First-principles data

Q: What does r2SCAN+rVV10 give for CaAgTeBr (space group R-3m)?
A: The energy above hull is 30 meV/atom, the cohesive energy is 3.69 eV/atom, the density is 5.08 g/cm³ and the formation energy with spin-orbit coupling is -1.337 eV/atom.